Calculated properties

formula	space group	system	method	remark	result
MnFe2Co	-	(11-20) film, about 7 Å thick, with Pd for the outermost Mn	DFT (r2SCAN)	doubtful	work function φ 4.20 eV
Fe4Pd4Ni	I4/mmm, No. 139	(001) surface plane, 5.4 Å slab	hybrid DFT (HSE06)	doubtful: the run may have ended in a false, metastable or unconverged electronic or spin state	work function φ 4.09 eV
Rb2PdH4	P42/mnm, No. 136	(100) surface plane, 14.5 Å slab	DFT (r2SCAN)	-	VBM depth below vacuum 4.52 eV
RhCo6Pt	P4/mmm, No. 123	neutral V_Pt, 32 atoms per supercell	DFT (PBEsol)	-	mean density of states in a window of roughly ±0.4 eV centred on EF 1.272 states/eV per atom; spin polarisation near the Fermi level -49.05 %; total spin magnetic moment of the cell 45.24 μ_B; maximum site-projected spin moment 1.807 μ_B